DFT results

- InTiTe2 (No. 164): r2SCAN+rVV10 volume 27.8 Å³/atom
- Be2MnI8 (No. 12): r2SCAN+U+rVV10 volume 34.3 Å³/atom
- CrAt3 (No. 148): r2SCAN+rVV10 volume 37.1 Å³/atom
- Cs2CrSe3 (No. 63): r2SCAN+rVV10 volume 33.1 Å³/atom
- YBiCr2O6 (R3): r2SCAN+U volume 11.5 Å³/atom
- Sm3TaO7 (Cmcm): r²SCAN volume 14.0 Å³/atom
- RbCdRuBr6 (No. 5): r2SCAN+rVV10 volume 32.7 Å³/atom
- Fr2K4Fe2O5 (No. 12): r2SCAN+U volume 21.6 Å³/atom